First-principles data

Si$_{0.5}$Ge$_{0.5}$(100)-2×1:H (one per dimer atom) after H→F exchange at 4.9 per nm², recoil ejection of SiF2 from the surface, recoil: 5.502 eV to whole SiF$_{2}$, direction: outward normal, Si-Si bonds to surface: 2, depth of group's Si below highest atom: 3.01 Å, cell: 1.22 nm², temperature: 0 K, one trajectory | r²SCAN molecular dynamics | magnetic moment within the SiF2's atomic spheres (at 13.3 fs) 0.00 μB | magnetic moment within the SiF2's atomic spheres (at 28.3 fs) 0.00 μB | magnetic moment within the SiF2's atomic spheres (at 47.8 fs) 0.00 μB | magnetic moment within the SiF2's atomic spheres (at 89.8 fs) 0.00 μB | magnetic moment within the SiF2's atomic spheres (at 269.8 fs) 0.00 μB | magnetic moment within the SiF2's atomic spheres (at 383.8 fs) 0.00 μB